First-principles data

r2SCAN+rVV10 run on CrNi5 (space group P4/mmm), (110) surface, 8.6 Å film finished: calculated energy band gap = 0.00 eV
HSE12s run on (0 1 0)-oriented orthorhombic Ca3Mg2In3 surface (space group Immm), 9.8 Å film finished: calculated energy band gap = 0.00 eV
DD-r2SCANH run on monoclinic As4SeS3Br4 (space group Cm) finished: calculated energy band gap = 2.36 eV
LDA (VWN) run on PbFCl-type PbFI, freestanding sheet, 1 layer finished: calculated energy band gap = 2.13 eV
HSE run on monoclinic AgBO2 (space group C2/c) finished: calculated energy band gap = 3.27 eV
HSE run on tetragonal AcLa2O4I (space group P4/mmm) finished: calculated energy band gap = 3.99 eV
HISS run on (0 1 0)-oriented monoclinic YHOSe surface (space group P21/m), 5.9 Å film finished: calculated energy band gap = 3.61 eV
HSE run on MoRh2 (space group Pnma), (100) surface, 7.1 Å film finished: calculated energy band gap = 0.00 eV; vs experiment: bulk MoRh2 (ε, hexagonal, P63/mmc): band gap = 0 eV (a metal, no gap)
vdW-DF2 run on monoclinic Ag4C4N4TeS3 (space group Pm) finished: calculated energy band gap = 1.80 eV
HSE run on orthorhombic Y2ScIrGa3Ge2 (space group Amm2) finished: calculated energy band gap = 0.00 eV
r²SCAN run on tetragonal MoAl4 (space group I4/m) finished: calculated energy band gap = 0.00 eV
HSE run on (1 1 0)-oriented tetragonal MnNiN2 surface (space group I-42d), 4.5 Å film finished: calculated energy band gap = 0.00 eV
HSE run on Ag8Cu, thin (100)-oriented layer, about 9 Å thick ({731} on the underlying cubic axes), with Au for the outermost Ag finished: calculated energy band gap = 0.00 eV
r²SCAN run on tetragonal RhPt (space group I41/amd) finished: calculated energy band gap = 0.00 eV
DFT-LDA run on (0 0 1)-oriented tetragonal Ni4InSn6 surface (space group I-42m), 14.1 Å film finished: calculated energy band gap = 0.00 eV
r2SCAN+SOC run on monoclinic Ti3InN (space group C2/m) finished: calculated energy band gap = 0.00 eV
MS-B86bl run on tetragonal Np (space group P4/nmm) finished: calculated energy band gap = 0.00 eV; vs experiment: band gap = 0 eV (β, metallic, no gap)
r2SCAN+D3(BJ)-ATM+SOC run on trigonal Hf2CuZn6 (space group P-3m1) finished: calculated energy band gap = 0.00 eV
TASK run on AgAsO3 (space group C2/m), (110) surface, 4.1 Å film finished: calculated energy band gap = 2.62 eV
r²SCAN run on (0 1 0)-oriented orthorhombic WAlO4 surface (space group Cmmm), 6.6 Å film finished: calculated energy band gap = 0.00 eV
DFT-LDA run on orthorhombic CaAl2Se2Te2 (space group Cccm) finished: calculated energy band gap = 1.92 eV
r²SCAN run on orthorhombic CuCNS (space group Cmc21) finished: calculated energy band gap = 2.17 eV; vs experiment: CuCNS (phase not stated): band gap = 3.4 eV
optPBE-vdW run on tetragonal Nb2Ru4LiIn (space group P4/mmm) finished: calculated energy band gap = 0.00 eV
HSEsol run on Sc2Se, (100) film, about 7 Å thick, with Lu for the outermost Sc finished: calculated energy band gap = 0.00 eV
PBEsol+DMFT run on trigonal Ti3Se5Te (space group P31m) finished: calculated energy band gap = 0.00 eV
vdW-DF-C09 run on tetragonal SrCaZr2O6 (space group I-42m) finished: calculated energy band gap = 3.72 eV
HSE12s run on (1 0 0)-oriented orthorhombic VIr surface, 11.5 Å film finished: calculated energy band gap = 0.00 eV
optPBE-vdW run on orthorhombic In3GaSb2As2 (space group Amm2) finished: calculated energy band gap = 0.00 eV
HISS run on TaCrAlC, (10-10) film, about 8 Å thick (on the ordered crystal's own axes), with Si for the outermost Al finished: calculated energy band gap = 0.00 eV
HSE run on YPd2Sn, (110) film, about 7 Å thick finished: calculated energy band gap = 0.00 eV
optB88-vdW run on (1 0 0)-oriented tetragonal Y2Pd2Al surface (space group P4/mbm), 11.1 Å film finished: calculated energy band gap = 0.00 eV
HSE run on (10-11)-oriented rhombohedral Cu6Zn surface (space group R-3), 4.2 Å film finished: calculated energy band gap = 0.00 eV